Formula	Symmetry	Case	Theory	Remark	Computed E_gap [eV]
platinum silver fluoride (PtAgF4)	C2/m	-	WC	-	0.00
C13H16Ru	P212121	at 2 GPa	r2SCAN+D3(BJ)	-	3.32
K2MgGeS4	I-42m	-	r²SCAN	-	3.32
K2ZrI4Br2	I4/m	-	DD-r2SCANH	-	4.01
PtCo5 intermetallic	P-62m	-	BEEF-vdW	-	0.00
cobalt gallium germanide (Co2Ga2Ge)	P-3m1	+1% biaxial strain in the (0001) plane	PBEsol+DMFT	-	0.00
lanthanum silver tungsten oxide (LaAgW2O8)	I-4	-	r²SCAN	-	3.24
PtSi4	Ccce	at 7.5 GPa	SCAN	-	0.00
CaIn2SiO6	Cc	at 2 GPa	optPBE-vdW	-	2.33
magnesium zinc copper nitride (MgZnCu2N)	P4/mmm	-	r²SCAN	-	0.00
Mg3LaHf2	P4/mmm	-	HSE	doubtful: it relaxed to a cell whose proportions differ from the given one's by over 8%	0.00
CH4N2Se	P-421m	+1% biaxial strain in the (001) plane	r2SCAN+D3(BJ)	-	3.69